Simulation summary

DFT-r2SCAN gives BaIr2AsP (I4mm) an interband contribution to ε2 at 3 eV of 9.6 and an interband contribution to ε2 at 5 eV of 7.4. DFT-r2SCAN gives Gd2HfN3 (P-3m1) an interband contribution to ε2 at 0.5 eV of 43, an interband contribution to ε2 at 0.75 eV of 15, an interband contribution to ε2 at 1 eV of 4.6, an interband contribution to ε2 at 1.25 eV of 2.2, an interband contribution to ε2 at 1.5 eV of 1.3 and an interband contribution to ε2 at 2 eV of 0.84. DFT-r2SCAN predicts that Mg2RhIr2Zn5 (P4/mbm) has an interband contribution to ε2 at 0.5 eV of 88, an interband contribution to ε2 at 0.75 eV of 40, an interband contribution to ε2 at 1 eV of 21, an interband contribution to ε2 at 1.25 eV of 15, an interband contribution to ε2 at 1.5 eV of 16 and an interband contribution to ε2 at 2 eV of 13. DFT-r2SCAN predicts that Sr2Zn5Sn3 (Ibam) has an interband contribution to ε2 at 0.5 eV of 64, an interband contribution to ε2 at 0.75 eV of 36, an interband contribution to ε2 at 1 eV of 22, an interband contribution to ε2 at 1.25 eV of 18, an interband contribution to ε2 at 1.5 eV of 21 and an interband contribution to ε2 at 2 eV of 27. DFT-r2SCAN gives Hf4NiZn (P4/mcc) an interband contribution to ε2 at 3 eV of 11 and an interband contribution to ε2 at 5 eV of 6.8. DFT-r2SCAN predicts that Ti2TaW2Mo4 (C2/m) has an interband contribution to ε2 at 3 eV of 22 and an interband contribution to ε2 at 5 eV of 20. DFT-r2SCAN predicts that LaAs2 (I4_1/amd) has an interband contribution to ε2 at 3 eV of 12 and an interband contribution to ε2 at 5 eV of 9.4. r2SCAN+rVV10 gives Sr4Bi2N (Cmmm) an interband contribution to ε2 at 3 eV of 7.9 and an interband contribution to ε2 at 5 eV of 6.4. DFT-r2SCAN predicts that Sr5MgZn4 (P4/mmm) has an interband contribution to ε2 at 0.5 eV of 71, an interband contribution to ε2 at 0.75 eV of 37, an interband contribution to ε2 at 1 eV of 17, an interband contribution to ε2 at 1.25 eV of 10, an interband contribution to ε2 at 1.5 eV of 10 and an interband contribution to ε2 at 2 eV of 11. r2SCAN+U gives Ba4Nb3VO12 (Im-3m) an interband contribution to ε2 at 3 eV of 0.14 and an interband contribution to ε2 at 5 eV of 4.5. DFT-r2SCAN gives OsGe2 (C2/m) an interband contribution to ε2 at 0.5 eV of 7.9, an interband contribution to ε2 at 0.75 eV of 8.4, an interband contribution to ε2 at 1 eV of 6.6, an interband contribution to ε2 at 1.25 eV of 5.7, an interband contribution to ε2 at 1.5 eV of 6.9 and an interband contribution to ε2 at 2 eV of 9.0. DFT-r2SCAN predicts that Ca3Ni2Ge7 (Cmmm) has an interband contribution to ε2 at 0.5 eV of 86, an interband contribution to ε2 at 0.75 eV of 40, an interband contribution to ε2 at 1 eV of 32, an interband contribution to ε2 at 1.25 eV of 30, an interband contribution to ε2 at 1.5 eV of 25 and an interband contribution to ε2 at 2 eV of 16. DFT-r2SCAN gives Ag12Al3Sn (P4/mmm) an interband contribution to ε2 at 3 eV of 7.5 and an interband contribution to ε2 at 5 eV of 4.5. DFT-r2SCAN gives Sr2Rh2P (C2/c) an interband contribution to ε2 at 3 eV of 9.7 and an interband contribution to ε2 at 5 eV of 4.6. DFT-r2SCAN predicts that Sr2Pd21As6 (Fm-3m) has an interband contribution to ε2 at 0.5 eV of 64, an interband contribution to ε2 at 0.75 eV of 38, an interband contribution to ε2 at 1 eV of 27, an interband contribution to ε2 at 1.25 eV of 32, an interband contribution to ε2 at 1.5 eV of 31 and an interband contribution to ε2 at 2 eV of 17. DFT-r2SCAN gives PdPt4Ag (P4/mmm) an interband contribution to ε2 at 3 eV of 11 and an interband contribution to ε2 at 5 eV of 4.4. r2SCAN+rVV10 gives Na2ZrSnSe4 (P2/m) an interband contribution to ε2 at 0.5 eV of 0.34, an interband contribution to ε2 at 0.75 eV of 0.22, an interband contribution to ε2 at 1 eV of 1.6, an interband contribution to ε2 at 1.25 eV of 5.6, an interband contribution to ε2 at 1.5 eV of 11 and an interband contribution to ε2 at 2 eV of 5.8. DFT-r2SCAN gives Ti2MnCoIr2Ga2 (P-4m2) an interband contribution to ε2 at 3 eV of 25 and an interband contribution to ε2 at 5 eV of 13. DFT-r2SCAN predicts that LaZn2Si2 (I4/mmm) has an interband contribution to ε2 at 3 eV of 20 and an interband contribution to ε2 at 5 eV of 7.3. r2SCAN+rVV10 gives Sr2CuAl (R3m) an interband contribution to ε2 at 0.5 eV of 54, an interband contribution to ε2 at 0.75 eV of 51, an interband contribution to ε2 at 1 eV of 28, an interband contribution to ε2 at 1.25 eV of 20, an interband contribution to ε2 at 1.5 eV of 12 and an interband contribution to ε2 at 2 eV of 5.2. DFT-r2SCAN predicts that Ca2Pd4GaAs3 (P-4m2) has an interband contribution to ε2 at 3 eV of 5.1 and an interband contribution to ε2 at 5 eV of 6.3. DFT-r2SCAN predicts that Zr2CS (R3m) has an interband contribution to ε2 at 0.5 eV of 21, an interband contribution to ε2 at 0.75 eV of 39, an interband contribution to ε2 at 1 eV of 41, an interband contribution to ε2 at 1.25 eV of 30, an interband contribution to ε2 at 1.5 eV of 20 and an interband contribution to ε2 at 2 eV of 13. DFT-r2SCAN predicts that WMn2B4 (Immm) has an interband contribution to ε2 at 0.5 eV of 50, an interband contribution to ε2 at 0.75 eV of 41, an interband contribution to ε2 at 1 eV of 36, an interband contribution to ε2 at 1.25 eV of 31, an interband contribution to ε2 at 1.5 eV of 27 and an interband contribution to ε2 at 2 eV of 22. DFT-r2SCAN gives Sc3PdAl12 (P4/mmm) an interband contribution to ε2 at 3 eV of 19 and an interband contribution to ε2 at 5 eV of 9.2. DFT-r2SCAN gives LaRh2As (Cmcm) an interband contribution to ε2 at 0.5 eV of 37, an interband contribution to ε2 at 0.75 eV of 33, an interband contribution to ε2 at 1 eV of 33, an interband contribution to ε2 at 1.25 eV of 24, an interband contribution to ε2 at 1.5 eV of 23 and an interband contribution to ε2 at 2 eV of 18. DFT-r2SCAN gives ThNi2Si2 (I4/mmm) an interband contribution to ε2 at 0.5 eV of 38, an interband contribution to ε2 at 0.75 eV of 27, an interband contribution to ε2 at 1 eV of 16, an interband contribution to ε2 at 1.25 eV of 12, an interband contribution to ε2 at 1.5 eV of 15 and an interband contribution to ε2 at 2 eV of 16. DFT-r2SCAN gives ScMg6Ag (P4/mmm) an interband contribution to ε2 at 3 eV of 9.5 and an interband contribution to ε2 at 5 eV of 1.8. DFT-r2SCAN predicts that ZrTaCo (Fddd) has an interband contribution to ε2 at 0.5 eV of 106, an interband contribution to ε2 at 0.75 eV of 90, an interband contribution to ε2 at 1 eV of 64, an interband contribution to ε2 at 1.25 eV of 46, an interband contribution to ε2 at 1.5 eV of 39 and an interband contribution to ε2 at 2 eV of 23. r2SCAN+rVV10 predicts that Ba2RhPt (R3m) has an interband contribution to ε2 at 3 eV of 8.7 and an interband contribution to ε2 at 5 eV of 4.3. DFT-r2SCAN gives YRh2Al (Fm-3m) an interband contribution to ε2 at 0.5 eV of 75, an interband contribution to ε2 at 0.75 eV of 65, an interband contribution to ε2 at 1 eV of 50, an interband contribution to ε2 at 1.25 eV of 37, an interband contribution to ε2 at 1.5 eV of 26 and an interband contribution to ε2 at 2 eV of 7.2. DFT-r2SCAN predicts that La2Rh2Ag (P4/mbm) has an interband contribution to ε2 at 3 eV of 12 and an interband contribution to ε2 at 5 eV of 8.4. DFT-r2SCAN predicts that Cu2Au7 (P-62m) has an interband contribution to ε2 at 0.5 eV of 101, an interband contribution to ε2 at 0.75 eV of 54, an interband contribution to ε2 at 1 eV of 19, an interband contribution to ε2 at 1.25 eV of 8.9, an interband contribution to ε2 at 1.5 eV of 5.4 and an interband contribution to ε2 at 2 eV of 7.8.